Crystal, Space group, Method, Remark, Result
MnGa2TeO8, "Cmmm, no. 65", r2SCAN+U, -, zz component of the Mn electric-field-gradient tensor in its principal axis system -7.26 ×10²¹ V/m²; (Vxx − Vyy)/Vzz at the Mn site 0.26; absolute value of eQV_zz/h at the manganese nucleus 57.9 MHz; highest ν_NQR(Mn) 17.2 MHz; zz component of the Ga electric-field-gradient tensor in its principal axis system 7.24 ×10²¹ V/m²; (Vxx − Vyy)/Vzz at the Ga site 0.28
NdMoBO6, "P21/c, no. 14", DFT-r2SCAN, 4f levels left out, E_hull 14 meV per atom; ρ 5.13 g/cm³